PBEsol run on RuSi (Pm-3m), randomly placed Si atoms on Ru sites, 6.1 per 100 lattice sites, or 12% of the Ru sites (remark: many defects may have changed form on relaxing; not fully relaxed) finished: typical spacing from one ruthenium atom to the closest other ruthenium atom = 2.90 Å, typical separation of Ru from its nearest Si neighbour = 2.46 Å, typical spacing from one silicon atom to the closest other silicon atom = 2.59 Å